| crystal | space group | system | functional | remark | result | measured |
|---|---|---|---|---|---|---|
| NbWTi₂O₈ (niobium tungsten titanium oxide) | Cm | - | DFT-r2SCAN | - | density of states within about 0.4 eV of the Fermi energy 0.148 states/eV per atom | - |
| α-KHF₂ | - | rubidium dopant on a potassium site, 1 out of 8 | DFT-r2SCAN | - | ΔE_sub 0.1 eV | - |
| Bi₃SbSe₂STe₃ | Cm | - | PBE+D3 | - | directionally averaged hole effective mass (harmonic mean) 0.150 mₑ; ΔH_mix relative to Bi₃SbS₃Te₃ (Cm) and Bi₃SbSe₃Te₃ (Cm) 2.867 meV/atom | - |
| MgGeN₂(11-20) slab | P3m1 | 4.8 Å film | HSE06@PBE | - | electron affinity (EA) 4.0 eV | - |
| Au-Mg compound Au₃Mg₂ | P-3m1 | (0001) surface plane, 11.2 Å film | DFT-PBEsol | - | surface formation energy 0.8 J/m² | - |
| MgCd₃Zn₄O₈ (magnesium cadmium zinc oxide) | R-3m | - | DFT-PBEsol | - | ΔHf -1.4 eV atom⁻¹ | - |
| GaSb (gallium antimonide) | I-4m2 | tin-for-gallium substitution (Sn_Ga), 25% Sn | DFT-PBE | - | density of states within about 0.4 eV of the Fermi energy 0.445 states/eV per atom | - |
| Ga₃P₂As(11-20) slab | P3m1 | 7.8 Å film | DFT-r2SCAN | doubtful: it includes the strain energy of another functional's geometry | surface formation energy 0.8 J/m² | - |
| Ga3N2As | Imm2 | - | DFT (LDA) | doubtful: it includes the strain energy of another functional's geometry | ΔHf -0.5 eV atom⁻¹ | - |
| PbSn₂O₃ (lead tin oxide) | P4/nmm | bismuth-for-tin substitution (Bi_Sn) (site 2 of 2), 1 in 8 | DFT-PBEsol | - | calculated energy of the lowest unoccupied state relative to the highest occupied state 0.000 eV | - |
| 3C-SiC(110) slab | - | 4.7 Å film, hydrogen-capped | RPBE+D3 | - | ionisation energy 5.2 eV | - |
| InGaO3 | Cm | neutral Cu interstitial, 30-atom cell | DFT-PBEsol | - | calculated largest gap near EF 0.402 eV; calculated energy of the lowest unoccupied state relative to the highest occupied state 0.000 eV | undoped InGaO3 (β-Ga2O3 type, C2/m): band gap = 3.3 eV (approximate) |
| ordered Mg₀.₈₇₅Zn₀.₁₂₅O | C2/m | neutral oxygen self-interstitial (Oᵢ), 32-atom cell, from the pure elements | DFT (LDA) | doubtful: it includes the strain energy of another functional's geometry | energy of formation 1.5 eV | - |
| Ag(100) slab | C2/m | 7.3 Å film | DFT-PBEsol | - | density of states within about 0.2 eV of the Fermi energy 0.325 states/eV per atom | - |
| Ga₆TeSe₃S₂ | Cm | freestanding sheet, 1 layer | PBE+D3(BJ) | doubtful | ionisation energy 5.9 eV | - |
| ordered Cd₀.₂₅Zn₀.₇₅O(11-20) slab | P3m1 | 5.0 Å film | PBEsol+D3 | - | ionisation energy 5.7 eV | - |
| MoSTe | P-3m1 | freestanding sheet, 3 layers | DFT (LDA) | doubtful | electron affinity (EA) 3.8 eV | - |
| ReCoB (rhenium cobalt boride) | Pnma | (100) surface plane, 5.6 Å film | DFT-PBEsol | - | WF 5.3 eV | - |
| Mg₂ZnSi₂ (magnesium zinc silicide) | P2/c | (001) surface plane, 16.7 Å film | DFT-PBE | - | WF 3.4 eV | - |
| CrSBr | Pmmn | freestanding sheet, 1 layer | DFT (LDA) | - | highest spin magnetic moment among all atomic sites 3.135 μB | - |
| matlockite-type BaHCl(100) slab | - | 6.6 Å film | DFT-PBE | - | ionisation energy 4.6 eV | - |
| ordered Mg₀.₄Zn₀.₆O | R3m | aluminum-for-zinc substitution (Al_Zn) (site 2 of 3), 1 in 9 | DFT-PBE | - | ΔE_sub -2.5 eV | - |
| GaB5As6 | Cm | neutral As vacancy (site 4 of 6), 36-atom cell, from the pure elements | PBEsol+D3 | doubtful: it includes the strain energy of another functional's geometry | energy of formation 5.2 eV | - |
| PdNb2S3Se3 | - | sheet | DFT-r2SCAN | - | cell parameter a 3.338 Å; b-axis length 18.67 Å; thickness t measured between outermost atomic centres 3.513 Å | - |
| Bi₂S₂ICl | Pmn2₁ | - | r2SCAN+D3(BJ) | - | density 6.287 g/cm^3; mean NN distance 2.747 Å; cell parameter a 4.090 Å; b-axis length 8.473 Å; lattice constant c 9.824 Å; average distance from Cl to its 2 nearest neighbors 2.888 Å | - |
| Au2Ag | P-3m1 | - | PET-MAD-S 1.6 (machine-learned potential) | - | ΔHf 0.0 eV atom⁻¹ | - |
| Ni3In2Sb2 | Cm | - | MACE-MPA-0 (machine-learned potential) | - | bulk modulus B 88 GPa | - |
| LaYO₃ (lanthanum yttrium oxide) | P3m1 | (11-20) surface plane, 7.6 Å film | PBE0@PBE | - | calculated bandgap 5.0 eV | - |
| Co-Pt-Pd-Ni compound Co₂PtPdNi₈ | Pm | - | PET-OMat-S (machine-learned potential) | - | bulk modulus B 194 GPa | - |
| ilmenite-type LiAsO₃ | - | neutral lithium monovacancy (V_Li), 40-atom cell, from the pure elements | PET-OMat-S (machine-learned potential) | - | energy of formation 5.1 eV | - |
| Si₆C₅Ge | R3 | neutral silicon monovacancy (V_Si) (site 1 of 4), 24-atom cell | PBE+D3 | doubtful: the moment doesn't fit the electron count, so bands are partly filled on this k-mesh | net spin magnetisation per cell 1.509 μB; highest spin magnetic moment among all atomic sites 0.366 μB | - |
| NbWTe4 | Pmn21 | sheet, 2 layers | PBE+D3(BJ) | - | energy of cleavage 0.7 J/m² | - |